Calculated properties

LiCuAg₂Cl₄ (Pmm2) | HSE06 hybrid DFT | E − E(I4̄2m ordering) 0.000 meV/atom
ZnIn2SnSb4 (Amm2) | PBEsol+D3(BJ) (remark: doubtful: it includes the strain energy of another functional's geometry) | E − E(I4̄2m ordering) 9.838 meV/atom
Cu₂CdTiSe₄ (Pmm2) | r2SCAN meta-GGA | E − E(I4̄2m ordering) 36.60 meV/atom
Hg₂SeTe (P4̄m2) | SCAN+rVV10 (remark: doubtful: it includes the strain energy of another functional's geometry) | E − E(I4̄2m ordering) 4.258 meV/atom
AgHg₂InSe₄ (P1) | r2SCAN meta-GGA | E − E(I4̄2m ordering) 5.060 meV/atom
Mg₂SnSiN₄ (Ama2) | PBEsol+D3(BJ) (remark: doubtful: it includes the strain energy of another functional's geometry) | E − E(I4̄2m ordering) 38.99 meV/atom
Ca₂CdZnSe₄ (Pmm2) | r²SCAN50 (remark: doubtful: it includes the strain energy of another functional's geometry) | E − E(I4̄2m ordering) 5.428 meV/atom
AgCd₂GaO₄ (C2) | DFT-LDA (remark: doubtful: it includes the strain energy of another functional's geometry) | E − E(I4̄2m ordering) 17.50 meV/atom
copper zinc germanium selenide (C2) | r2SCAN meta-GGA | E − E(I4̄2m ordering) -5.777 meV/atom
Cu2CrSe4 (C2) | r²SCAN+rVV10 (remark: doubtful: it includes the strain energy of another functional's geometry) | E − E(I4̄2m ordering) 63.82 meV/atom
Ga₄SnSb₂Te (Cm) | DFT-LDA (remark: doubtful: it includes the strain energy of another functional's geometry) | E − E(I4̄2m ordering) 26.45 meV/atom
Ag₂CuSbSe₄ (Pmm2) | MS-PBEl (remark: doubtful: it includes the strain energy of another functional's geometry) | E − E(I4̄2m ordering) 67.34 meV/atom
Ag₂Li₂TiS₄ (C2) | PET-OMat-S (machine-learned potential) | E − E(I4̄2m ordering) -20.18 meV/atom
MgAgZn₂Se₄ (C2) | HSE06 hybrid DFT (remark: doubtful: it includes the strain energy of another functional's geometry) | E − E(I4̄2m ordering) 0.578 meV/atom
YLu₃Cu₄C₄ (Pmm2) | GAM (remark: doubtful: it includes the strain energy of another functional's geometry) | E − E(I4̄2m ordering) 0.065 meV/atom
copper cadmium germanium sulfide (C2) | WC (remark: doubtful: it includes the strain energy of another functional's geometry) | E − E(I4̄2m ordering) 15.87 meV/atom